Simulation summary

PBEsol run on Ag3NO3Se [R3c], +1% [1-100] uniaxial strain finished: electron effective mass m* = 0.53 m_e
PBEsol run on Ba2MgBi2 [Cmc2_1], -2.4% [010] uniaxial strain finished: electron effective mass m* = 0.09 m_e
HSE06+D3(BJ) run on MnAt2 [C2/m] finished: electron effective mass m* = 0.19 m_e
rVV10 run on CS2 [R-3c], at 1 GPa finished: electron effective mass m* = 1.65 m_e
PBEsol run on Sr2AgO2Br [R-3m] finished: electron effective mass m* = 0.54 m_e
r2SCAN run on Na2TlPO4 [I-42m] finished: electron effective mass m* = 0.67 m_e
BLYP run on Na2TlAsO4 [I-42m] finished: electron effective mass m* = 0.70 m_e
LAK run on BaHfSb2O8 [C2/m] finished: electron effective mass m* = 0.46 m_e
HSE06+D3 run on AlGa3S4Cl4 [Cm] finished: electron effective mass m* = 0.43 m_e
MN12-L run on CsCdCoH6 [P312], at 12 GPa finished: electron effective mass m* = 1.19 m_e
r2SCAN+D3(BJ) run on Mg8SeTe7 [Fmm2], (100) in-plane biaxial strain of +1.5% finished: electron effective mass m* = 0.21 m_e
r2SCAN run on SrSnZr2O6 [R3] (remark: doubtful: two programs disagree under PBEsol) finished: electron effective mass m* = 2.10 m_e
GLLB-SC run on germanium disulfide [I-42d], (100) in-plane biaxial strain of +2% (remark: doubtful) finished: electron effective mass m* = 0.63 m_e
LDA run on 6H-zinc sulfide finished: electron effective mass m* = 0.16 m_e; vs experiment: ZnS (phase not stated): electron mass = 0.28 m_e (300 K)
PBEsol+D3(BJ) run on C10H4Cl5NO2S [P-1] (remark: doubtful) finished: electron effective mass m* = 5.60 m_e
rMS-RPBEl run on BaAs3 [P2_1/c], fixed BaP3 cell finished: electron effective mass m* = 0.60 m_e